According to r2SCAN, an In atom (bonded to 6 O; 3.47 Å from the defect) at interstitial H (charge -1; as H on metal; nearest metals Zn at 1.6 Å, In at 1.9 Å, In at 3.0 Å, In at 3.4 Å and In at 3.5 Å) in a-InGaZnO (In:Ga:Zn = 3:1:1) (remark: not checked against measurements; a learned potential made the glass; usually not the lowest form at this charge; without the cell's charged background, about 0.2 eV higher per unit of positive charge; with the core hole its sign may differ) has an initial-state In 1s core-level shift (CLS) from the mean In binding energy in the defect-free film of -0.05 eV and an initial-state In 1s core-level shift (CLS) from the same atom's binding energy in the pristine structure of 0.04 eV.
According to HSE06-D3(BJ)//r2SCAN+rVV10, the reaction O-H* + O-Mg(C5H5)* → (O)2Mg* + CpH (later ligand exchange; following O-H* + MgCp2 → O-Mg(C5H5)* + CpH; the grafted Mg is bonded to two O and one OH of the surface) on hydroxylated monoclinic HfO2(001), with 7.6 bridging OH per nm² (1.06 nm² cell) (remark: r2SCAN+rVV10 missed its lab check on barriers; the path ends above the lowest product, and the step's own rise may be far lower) has an overall barrier for reaction and desorption, taken as the largest uphill energy difference from any earlier to any later state of 2.55 eV.